Computed values

r2SCAN gives a Zn atom (bonded to 4 O; 3.24 Å from the defect) (the higher in coupling of 2 such) at an O vacancy with one H 2.2 Å away (charge -1; as H on metal; the missing O was bonded to 1 In and 3 Zn; the metals nearest to the vacant site are Zn at 1.6 Å, In at 1.9 Å, Zn at 2.1 Å, Zn at 2.2 Å and Zn at 3.2 Å) in amorphous In-Zn oxide (In:Zn = 1:3) (remark: such values missed their lab check; a learned potential made the glass; the structure isn't a minimum in HSE06; it may ionize in a larger cell; metals trap two of the electrons, and in HSE06 such forms are almost never as stable as charge +1) an electric quadrupole interaction constant C_Q(⁶⁷Zn) of -18.5 MHz and an asymmetry ηQ of the quadrupole coupling tensor of 0.87.
r2SCAN predicts that a Zn atom (bonded to 5 O at 2.09 to 2.27 Å) in amorphous In-Zn oxide (In:Zn = 1:2) (defect-free, quenched sample 5) (remark: such values missed their lab check; a learned potential made the glass) has an electric quadrupole interaction constant C_Q(⁶⁷Zn) of 19.0 MHz and an asymmetry ηQ of the quadrupole coupling tensor of 0.27.
r2SCAN gives a Zn atom (neighbours O at 1.90, 1.96, 1.96 and 2.01 Å; nearest metal Zn at 2.59 Å; 3.76 Å from the defect) at an O vacancy (charge +2; the missing O was bonded to 1 Ga and 2 Zn; nearest metals Ga at 2.4 Å, Zn at 2.7 Å, Zn at 2.7 Å, Zn at 2.7 Å and Zn at 2.8 Å) in a-Ga-Zn-O (cation ratio Ga:Zn = 1:5) (remark: such values missed their lab check; a learned potential made the glass; the sign means little, as η is near 1) an electric quadrupole interaction constant C_Q(⁶⁷Zn) of -17.0 MHz and an asymmetry ηQ of the quadrupole coupling tensor of 0.88.
HSE06 on r²SCAN geometries gives a Zn atom (bonded to 4 O; 3.74 Å from the defect) at an O vacancy (charge 0; the missing O was bonded to 1 Ga and 2 Zn; nearest metals Zn at 1.4 Å, Ga at 1.7 Å, Zn at 1.9 Å, Ga at 3.1 Å and Ga at 3.4 Å) in a-Ga-Zn-O (cation ratio Ga:Zn = 1:1) (remark: such values missed their lab check; a learned potential made the glass) an electric quadrupole interaction constant C_Q(⁶⁷Zn) of 39.0 MHz.
r2SCAN gives a Zn atom (bonded to 4 O; 3.83 Å from the defect) at interstitial H (charge -1; as H on metal; nearest metals In at 1.9 Å, In at 2.0 Å, In at 3.0 Å, Zn at 3.5 Å and Zn at 3.6 Å) in amorphous In-Ga-Zn oxide (In:Ga:Zn = 2:1:3) (remark: such values missed their lab check; a learned potential made the glass; usually not the lowest form at this charge; includes a lasting rearrangement of the glass) an electric quadrupole interaction constant C_Q(⁶⁷Zn) of 39.9 MHz and an asymmetry ηQ of the quadrupole coupling tensor of 0.21.
LAK on r²SCAN geometries predicts that a Zn atom (bonded to 4 O; 2.86 Å from the defect) at interstitial H (charge +1; as a hydroxyl; nearest metals Ga at 2.2 Å, Ga at 2.4 Å, Zn at 2.5 Å, Zn at 2.7 Å and Zn at 2.9 Å) in a-Ga-Zn-O (cation ratio Ga:Zn = 1:2) (remark: such values missed their lab check; a learned potential made the glass) has an electric quadrupole interaction constant C_Q(⁶⁷Zn) of -28.1 MHz.
HSE06 on r²SCAN geometries predicts that a Zn atom (bonded to 4 O; to 5 O without the defect; 2.22 Å from the defect) at an O vacancy (charge +2; the missing O was bonded to 1 In and 3 Zn; nearest metals Zn at 2.0 Å, Zn at 2.2 Å, Zn at 2.5 Å, In at 2.6 Å and In at 3.3 Å) in a-In-Zn-O (cation ratio In:Zn = 1:5) (remark: such values missed their lab check; a learned potential made the glass) has an electric quadrupole interaction constant C_Q(⁶⁷Zn) of 40.5 MHz.
r2SCAN predicts that a Zn atom (bonded to 4 O; 2.69 Å from the defect) at interstitial H (charge -1; as a hydroxyl; nearest metals Zn at 2.4 Å, In at 2.6 Å, Ga at 2.6 Å, Ga at 2.6 Å and Zn at 2.7 Å) in amorphous InGaZnO_x (In/Ga/Zn molar ratio 1/3/6) (remark: such values missed their lab check; a learned potential made the glass; metals trap two of the electrons, and in HSE06 such forms are almost never as stable as charge +1; the sign means little, as η is near 1) has an electric quadrupole interaction constant C_Q(⁶⁷Zn) of 13.8 MHz and an asymmetry ηQ of the quadrupole coupling tensor of 0.93.